Calculated properties

monoclinic Nb₂Sn₃S₇Se₃ (space group Cm, #8), two-dimensional structure, layer number N = 1 | SG4 | valence band maximum below the vacuum level: 5.5 eV
monoclinic Au-Ag-In compound Au₆AgIn₃ (space group P2₁/m, #11), (001) slab, 10.1 Å thin film | MS0 (remark: doubtful: it includes the strain energy of another functional's geometry) | E_surf: 0.7 J/m²
monoclinic Ba₂Sc₂Au₂Te₅Se (space group Pm, #6) | PET-MAD-S 1.6 (machine-learned potential) | Hill-averaged shear modulus G_H: 19.75 GPa | Young's modulus E in the Hill approximation: 50.55 GPa | maximum zone-centre vibrational frequency of the computational cell: 234.7 cm-1 | mixing enthalpy with respect to P21/m BaScAuTe₃ and P21/m BaScAuSe₃: 6.097 meV per atom | ν_H: 0.279 | polycrystalline P-wave velocity: 3.105 km/s
Ti3Al3Si2C4 (space group P-3m1), neutral Ti-on-Al antisite (6-fold site), 48-atom cell | r2SCAN | mean outward displacement of first-shell atoms from the defect site: -0.004 Å